RbLiSnF6 in #149, neutral H interstitial defect, cell size N_atoms = 27
functional: HSE
largest shift of a host atom: 1.657 Å

ZnO in R3m, neutral H interstitial, 32-atom cell
functional: r²SCAN
largest shift of a host atom: 0.612 Å

MnIr8 in #139, neutral N interstitial defect, cell size N_atoms = 27
functional: GGA-PBEsol
largest shift of a host atom: 0.138 Å

Ta2VO6 in #162, neutral vanadium interstitial, cell size N_atoms = 27
functional: r²SCAN
largest shift of a host atom: 2.045 Å

Cd4Hg2Se3Te3 in P3m1, neutral Te interstitial, 36-atom cell
functional: r²SCAN
largest shift of a host atom: 1.513 Å

LaPtAlO6 in #149, neutral Al interstitial, cell size N_atoms = 27
functional: r²SCAN
largest shift of a host atom: 0.333 Å

Sc2AsSb in #194, neutral Li interstitial defect, cell size N_atoms = 32
functional: r²SCAN
largest shift of a host atom: 0.131 Å

double perovskite Ba2CdWO6, neutral O vacancy, cell size N_atoms = 30
functional: r²SCAN
largest shift of a host atom: 0.735 Å

Chevrel-phase YMo6Se8, neutral Y interstitial, cell size N_atoms = 30
functional: r²SCAN
largest shift of a host atom: 0.565 Å

SrAg5Al7 in #8, neutral H interstitial defect, cell size N_atoms = 26
functional: r²SCAN
largest shift of a host atom: 0.204 Å

LaAg8Zn4 in #12, neutral C interstitial defect, cell size N_atoms = 26
functional: r²SCAN
largest shift of a host atom: 0.166 Å

BaCrP2O7 in #2, neutral Ba interstitial, cell size N_atoms = 44
functional: HSE
largest shift of a host atom: 1.822 Å